* ScLiO2 (space group I4_1/amd, tetragonal), Sc-on-Li antisite defect (Sc_Li), in the growth that favours it most: r²SCAN with HSE06 band edges (remark: further charges may be stable) charge-state +2 formation energy (EF at the VB maximum) -8.66 eV, charge-state +1 formation energy (EF at the VB maximum) -3.84 eV, charge-state 0 formation energy (EF at the VB maximum) 1.30 eV
* HgCu2GeSeS3 (space group Cm, monoclinic), Se-site N (N_Se), in the growth that favours it most: r²SCAN with HSE06 band edges charge-state 0 formation energy (EF at the VB maximum) 3.25 eV, charge-state -1 formation energy (EF at the VB maximum) 3.29 eV
* LuTlTe2 (space group R-3m, rhombohedral), Te-site N (N_Te), in the growth that favours it most: r²SCAN+rVV10 with HSE06 band edges charge-state 0 formation energy (EF at the VB maximum) 1.28 eV, charge-state -1 formation energy (EF at the VB maximum) 1.28 eV
* cubic ZnS, interstitial H (H_i), in the growth that favours it most: r²SCAN with HSE06 band edges charge-state +1 formation energy (EF at the VB maximum) 0.42 eV, charge-state 0 formation energy (EF at the VB maximum) 3.03 eV, charge-state -1 formation energy (EF at the VB maximum) 4.77 eV
* CdHgS2 (space group Pmn2_1, orthorhombic), S-on-Hg antisite defect (S_Hg), in the growth that favours it most: r²SCAN+rVV10 with HSE06 band edges (remark: further charges may be stable) charge-state +3 formation energy (EF at the VB maximum) 0.99 eV, charge-state +2 formation energy (EF at the VB maximum) 0.80 eV, charge-state +1 formation energy (EF at the VB maximum) 1.04 eV, charge-state 0 formation energy (EF at the VB maximum) 1.61 eV
* Cd4Te3Se (space group Pmm2), Te vacancy, site 1c at 0.5 0 0.26, in the growth that favours it most: r²SCAN+rVV10 with HSE06 band edges (remark: further charges may be stable) charge-state +2 formation energy (EF at the VB maximum) 0.10 eV, charge-state +1 formation energy (EF at the VB maximum) 1.35 eV, charge-state 0 formation energy (EF at the VB maximum) 1.62 eV
* monoclinic Dy2O3 (space group C2/m), C on O's site, site 2a at 0 0 0, in the growth that favours it most: r²SCAN with HSE06 band edges charge-state +4 formation energy (EF at the VB maximum) -6.48 eV, charge-state +3 formation energy (EF at the VB maximum) -4.28 eV, charge-state +1 formation energy (EF at the VB maximum) 1.20 eV, charge-state 0 formation energy (EF at the VB maximum) 3.02 eV, charge-state -1 formation energy (EF at the VB maximum) 5.92 eV, charge-state -2 formation energy (EF at the VB maximum) 9.52 eV
* InCuSiS4 (space group I-4, tetragonal), S-site N (N_S), in the growth that favours it most: r²SCAN with HSE06 band edges charge-state 0 formation energy (EF at the VB maximum) 2.59 eV, charge-state -1 formation energy (EF at the VB maximum) 3.72 eV
* Y2Ba3O6 (space group I4/mmm, tetragonal), Y-site Mg (Mg_Y), in the growth that favours it most: r²SCAN with HSE06 band edges charge-state +1 formation energy (EF at the VB maximum) 0.43 eV, charge-state 0 formation energy (EF at the VB maximum) 0.95 eV, charge-state -1 formation energy (EF at the VB maximum) 1.86 eV
* Ruddlesden-Popper Al2La2SrO7, O-site F (F_O), site 2b at 0 0 0.5, in the growth that favours it most: r²SCAN with HSE06 band edges (remark: further charges may be stable) charge-state +1 formation energy (EF at the VB maximum) -3.28 eV, charge-state 0 formation energy (EF at the VB maximum) 1.07 eV
* BaMg2Sb2 (space group P-3m1), interstitial Sb, in the growth that favours it most: r²SCAN+rVV10 with HSE06 band edges charge-state +3 formation energy (EF at the VB maximum) 1.03 eV, charge-state +2 formation energy (EF at the VB maximum) 1.23 eV, charge-state +1 formation energy (EF at the VB maximum) 1.65 eV, charge-state -1 formation energy (EF at the VB maximum) 3.64 eV
* Ga4MgO7 (space group C2/c, monoclinic), Ga-site Si (Si_Ga), site 8f at 0.15 0.08 0.83, in the growth that favours it most: r²SCAN with HSE06 band edges charge-state +1 formation energy (EF at the VB maximum) -3.48 eV, charge-state 0 formation energy (EF at the VB maximum) 0.99 eV, charge-state -1 formation energy (EF at the VB maximum) 5.73 eV